Computed values

formula & symmetry & case & method & remark & lowest zone-center optical phonon frequency (negative if imaginary) [cm⁻¹] \\
\hline
Rh3CuAl4 & P4/mmm, tetragonal & - & SevenNet-0 (machine-learned potential) & - & 63.83 \\
PdNi5 & C2/m & - & EAM (force field) & - & 105.1 \\
Fe2Rh3Pt2 & C2/m & - & PET-OMat-S (machine-learned potential) & not the ground state & 96.83 \\
TiGeO4 & Cmmm, orthorhombic & in the ZrGeO4 lattice & PBEsol & - & -170.2 \\
Ba2AgAu4Sb3 & P-4m2, tetragonal & - & MACE-MPA-0 (machine-learned potential) & - & -26.50 \\
Ni2AgCu2 & I4mm, tetragonal & - & PET-OMat-S (machine-learned potential) & - & 90.92 \\
ZrV6Mn2 & C2/m, monoclinic & - & PET-OMat-S (machine-learned potential) & - & 84.54 \\
Sn5Ge6C & Pm, monoclinic & - & PET-OMAD-S (machine-learned potential) & - & 22.71 \\
LiBeP & P63/mmc, hexagonal & - & optPBE-vdW & - & 109.2 \\
RhAgPtNiAl4 & Pmmm, orthorhombic & - & PBEsol & - & 40.65 \\
PrFe2C2 & I4/mmm, tetragonal & - & PET-OMat-S (machine-learned potential) & - & 104.6 \\
In2GaPAs2 & Imm2, orthorhombic & - & PBEsol & - & 51.37 \\
CdPb5S2Se4 & P1, triclinic & - & PET-MAD-S 1.6 (machine-learned potential) & - & 35.66 \\
MgHg3SeSTe2 & Cm, monoclinic & - & MACE-MPA-0 (machine-learned potential) & - & 22.01 \\
Pb3Zn2S2Te3 & Imm2 & - & PET-MAD-S 1.6 (machine-learned potential) & - & -36.81 \\
CuSnSb2 & I-42d & - & PET-OMAD-S (machine-learned potential) & - & 34.58 \\
La3In3Se2S4 & P1, triclinic & - & PBEsol & - & 36.91 \\
Mg2SnS2Te & P3m1, trigonal & - & PET-MAD-S 1.6 (machine-learned potential) & - & 70.15 \\
SrAg2S2 & I4/mmm & - & PBEsol+D3 & - & 37.18 \\
MnIr2Sn & Fm-3m & - & PBEsol & - & 124.7 \\
Cs3K3Bi2 & P3m1, trigonal & - & PET-OMAD-S (machine-learned potential) & - & 23.28 \\
Nb2Mo5 & I4/mmm, tetragonal & - & SevenNet-l3i5 (machine-learned potential) & - & 65.08 \\
NiAg2Cu5 & Pmmm, orthorhombic & - & PET-OMat-S (machine-learned potential) & - & 67.56 \\
Ti5Mo6Cu & Immm & - & PBEsol & - & 81.54 \\